DFT results

LAK on r²SCAN geometries predicts that an O atom (bonded to 1 In and 2 Ga; 3.26 Å from the defect) at interstitial H (charge +1; as a hydroxyl; nearest metals Ga at 2.5 Å, In at 2.6 Å, In at 2.8 Å, Zn at 2.8 Å and Ga at 2.8 Å) in amorphous InGaZnO4 (remark: such values missed their lab check; a learned potential made the glass) has a C_Q (e²qQ/h) of ¹⁷O of -3.45 MHz. r²SCAN+rVV10 gives the etch step (*O)Si(CH3)3 + HF(g) + NH3(g) → (*O)SiF(CH3)2 + CH4(g) + NH3(g) (HF replacing CH3, with NH3 as the proton's relay) on trimethylsilylated α-cristobalite SiO₂(101) with 2.4 OSiMe3 and 2.4 OH per nm² (1.63 nm² cell) a ZPE(TS) − ZPE(adsorbed state) of -0.04 eV, a zero-point energy correction to the transition-state energy, relative to the separated reactants of 0.14 eV, a ZPE correction to the coadsorption energy of the two reactant molecules before reaction of 0.18 eV and a zero-point energy correction to the reaction energy, from separated reactants to separated products of 0.02 eV.